PBE run on Zr2LaNaO6 (space group P4/mmm, #123) (remark: doubtful) finished: directionally averaged hole effective mass (harmonic mean) = 1.722 m₀